When the (0001) Ti₃Au₄C₂ surface in P6₃/mmc is calculated with r2SCAN meta-GGA, the E_vac − E_F is 5.01 eV.
We ran r2SCAN meta-GGA on the (131) surface of ScIr3Ga2 in Cmmm and found that its E_vac − E_F is 4.74 eV.
When the (100) W₂Ge₃Si surface in P4̄m2 is calculated with r2SCAN meta-GGA, the E_vac − E_F is 4.88 eV.
We ran r2SCAN+rVV10 on the (001) ZrNbBi surface in I4/mmm and found that its E_vac − E_F is 3.36 eV.